Within r2SCAN+rVV10 on rev-vdW-DF2 geometries, an ordered monolayer of the amine C6H7N (R-NH2 → RNH2*, R = phenyl) on Ir(111) (clean surface) (4.49 molecules per nm², 2 per cell) (remark: not checked against measurements) is found to have a work function of the uncoated surface of 5.64 eV.
An ordered monolayer of the amine C8H19N (R-NH2 → RNH2*, R = octyl) on Ni(111) (clean surface) (5.5 molecules per nm², 2 per cell) was studied in rev-vdW-DF2 (remark: not checked against measurements), where its work function of the uncoated surface equals 5.38 eV.
An ordered monolayer of the phosphonic acid C12H27O3P (R-PO(OH)2 → RPO3H* + ½ H2, R = dodecyl) on adsorbate-free TiC(100) (4.29 molecules per nm², 2 per cell) was studied in optB88-vdW on rev-vdW-DF2 geometries (remark: not checked against measurements; noisy by about 0.05 eV), where its work function of the uncoated surface equals 4.70 eV.
Within optB88-vdW on rev-vdW-DF2 geometries, an ordered monolayer of the phosphonic acid C12H11O3P (R-PO(OH)2 → RPO3H* + ½ H2, R = biphenyl-4-yl) on bare Al(111) (4.15 molecules per nm², 2 per cell) (remark: not checked against measurements; noisy by about 0.05 eV) is found to have a work function of the uncoated surface of 4.22 eV.
Within r2SCAN+rVV10 on rev-vdW-DF2 geometries, an ordered monolayer of the carboxylic acid C19H38O2 (R-COOH → RCOO* + ½ H2, R = octadecyl) on pristine tetragonal W2N (001), isostructural with β-Mo2N (3.64 molecules per nm², 2 per cell) (remark: not checked against measurements) is found to have a work function of the uncoated surface of 3.92 eV.
Within optB88-vdW on rev-vdW-DF2 geometries, an ordered monolayer of the carboxylic acid C9H18O2 (R-COOH → RCOO* + ½ H2, R = octyl) on Cu(110) (clean surface) (4.46 molecules per nm², 2 per cell) (remark: not checked against measurements; noisy by about 0.05 eV) is found to have a work function of the uncoated surface of 4.74 eV.
Within optB88-vdW on rev-vdW-DF2 geometries, an ordered monolayer of C6H6O (R-OH → RO* + ½ H2, R = phenyl) on Ag(111) (clean surface) (3.47 molecules per nm², 1 per cell) (remark: not checked against measurements; noisy by about 0.05 eV) is found to have a work function of the uncoated surface of 4.82 eV.
Within optB88-vdW on rev-vdW-DF2 geometries, an ordered monolayer of the phosphonic acid C8H19O3P (R-PO(OH)2 → RPO3H* + ½ H2, R = octyl) on adsorbate-free NiAl(110) (4.33 molecules per nm², 1 per cell) (remark: not checked against measurements; noisy by about 0.05 eV) is found to have a work function of the uncoated surface of 4.92 eV.
An ordered monolayer of the amine C8H19N (R-NH2 → RNH2*, R = octyl) on Ti(0001) (clean surface) (5.39 molecules per nm², 2 per cell) was studied in optB88-vdW on rev-vdW-DF2 geometries (remark: not checked against measurements; r2SCAN+rVV10's magnetism here may be an artefact; noisy by about 0.05 eV), where its work function of the uncoated surface equals 4.58 eV.
Within optB88-vdW on rev-vdW-DF2 geometries, an ordered monolayer of the thiol C11H22S (R-SH → RS* + ½ H2, R = undec-10-enyl) on Rh(111) (clean surface) (4.6 molecules per nm², 2 per cell) (remark: not checked against measurements; noisy by about 0.05 eV) is found to have a work function of the uncoated surface of 5.47 eV.
An ordered monolayer of the alcohol C12H26O (R-OH → RO* + ½ H2, R = dodecyl) on Au(111) (clean surface) (5.49 molecules per nm², 2 per cell) was studied in optB88-vdW on rev-vdW-DF2 geometries (remark: not checked against measurements; noisy by about 0.05 eV; without the herringbone reconstruction), where its work function of the uncoated surface equals 5.49 eV.
Within optB88-vdW on rev-vdW-DF2 geometries, an ordered monolayer of the amine C8H19N (R-NH2 → RNH2*, R = octyl) on adsorbate-free RuAl(110) (3.99 molecules per nm², 1 per cell) (remark: not checked against measurements; r2SCAN+rVV10's magnetism here may be an artefact; noisy by about 0.05 eV) is found to have a work function of the uncoated surface of 4.92 eV.